Simulation summary

Within HSE06+TS (on r2SCAN+rVV10's structures), As4S3 (P21/m) (scheme: MBD, parts: molecules) is found to have an E<sub>latt</sub> (HSE06+TS) of 83.7 kJ/mol.